According to HSE06 hybrid DFT, monoclinic Rb2Sn3Cl8 (space group C2/m) has a calculated minimum direct band gap of 3.72 eV, a calculated fundamental gap including spin–orbit effects of 3.58 eV and a calculated Eg^dir (with SOC) of 3.67 eV.